Calculated properties

We ran DFT (r2SCAN) on YNi3Rh3As4 (space group P-6m2) and found that its mean atomic volume is 14.6 Å³ per atom.
When Be3WN4 (space group P-43m) is calculated with derived from a search for surface states (r2SCAN) (remark: may differ on a face or cut of like energy; a learned potential puts a cut that couldn't be used 0.51 J/m² lower), the semi-local surface gap normalised to the bulk value, E$_g$,surf/E$_g$,bulk is 69 %.
We ran r2SCAN+rVV10 on GaTi$_2$VO$_8$ (space group Cmce) and found that its modulus of elasticity in shear is 102 GPa and its Young's modulus of elasticity is 261 GPa.
We ran r2SCAN+rVV10 on Ba$_2$BiAlO$_6$(1 1 0) (space group Fm$\bar{3}$m) and found that its surface energy γ is 1.32 J/m².
We ran DFT (r2SCAN) on Rb$_5$Ba$_3$WSb$_3$O$_{16}$ (space group P1) and found that its D$_{calc}$ is 4.96 g/cc, its energy above the lowest-energy combination of other phases is 25 meV atom⁻¹ and its atomization energy per atom is 4.69 eV atom⁻¹.
We ran a calculation of Ce³⁺'s light (r2SCAN+U ΔSCF and a learned potential's force constants) on NaLiCa2Lu2Si2O8F4 (space group I41/acd) and found that its spectral width of each of the two Ce³⁺ luminescence bands at T = 300 K is 242 meV.
When LiTa$_3$Os$_4$(02$\bar{2}$1) (space group R$\bar{3}$m) is calculated with DFT (r2SCAN), the work function is 4.08 eV.
When CuPd$_7$O$_{12}$(0 0 1) (space group P2/m) (slab: large) is calculated with RPBE, the RPBE E$_{ad}$(OH) is 1.21 eV, the RPBE E$_{ad}$(OOH) is 4.42 eV and the E$_{ads}$(OH) − E$_{ads}$(OOH) (RPBE) is -3.21 eV.
When MgHg3S4 (space group P-43m) is calculated with r2SCAN+rVV10, the mean atomic volume is 24.8 Å³ per atom.
We ran r2SCANh on WSi$_2$N$_4$ (space group P$\bar{6}$m2) and found that its calculated E$_g$^dir is 2.90 eV, its calculated band gap including spin-orbit coupling is 2.49 eV, its D$_{calc}$ is 6.66 g/cc and its energy above the lowest-energy combination of other phases is -77 meV atom⁻¹.
We ran DFT (r2SCAN) on BaLa$_2$AlO$_4$N (space group I4/mcm) and found that its bulk modulus B$_0$ is 115 GPa.
When ZrNb$_2$C$_2$ (space group Fddd) is calculated with DFT (r2SCAN), the magnetic moment is 0.00 μB per atom.
When ordered ScAs$_{0.5}$P$_{0.5}$ (space group I4$_1$/amd) is calculated with DFT (r2SCAN), the magnetic moment is 0.00 μB per atom.
We ran r2SCAN+rVV10 on the (041) surface of In3Al7Sb10 (space group C222) and found that its surface energy γ is 0.76 J/m².
We ran DFT (r2SCAN) on K$_2$Gd$_4$MgHf$_2$O$_{12}$ (space group C2/c) and found that its mean atomic volume is 14.3 Å³ per atom.
We ran HSE06 with spin-orbit coupling where it matters, over all directions on strontium hexagallate (SrGa$_{12}$O$_{19}$) (space group P6$_3$mc) and found that its electron effective mass m* is 0.29 m_0.
We ran DFT (r2SCAN) on LaRu$_2$ZnP(0 0 1) (space group P4/nmm) and found that its surface energy γ is 1.42 J/m².
When cobalt thiogallate (CoGa$_2$S$_4$) (space group I$\bar{4}$) is calculated with DFT (r2SCAN), the bulk modulus B$_0$ is 51 GPa.
We ran r2SCAN+rVV10 on Cs2Ca2BiSb (space group P21/m) and found that its modulus of elasticity in shear is 14 GPa and its Young's modulus of elasticity is 36 GPa.
We ran DFT (r2SCAN) on BeSc$_2$SiO$_6$ (space group P2$_1$/c) and found that its modulus of elasticity in shear is 111 GPa and its Young's modulus of elasticity is 287 GPa.
We ran DFT (r2SCAN) on Nb$_6$Si$_2$O$_{11}$ (space group C2/m) and found that its bulk modulus B$_0$ is 162 GPa.
We ran DFT (r2SCAN) on CaSc$_2$Pt$_3$ (space group P4/mmm) and found that its modulus of elasticity in shear is 40 GPa and its Young's modulus of elasticity is 108 GPa.
When Th$_3$Si$_4$(1 0 0) (space group Immm) is calculated with DFT (r2SCAN), the surface energy γ is 1.09 J/m².
We ran DFT (r2SCAN) on Ru2Co2Y2CaSrSi4 (space group P4mm) and found that its formation enthalpy is -0.68 eV atom⁻¹.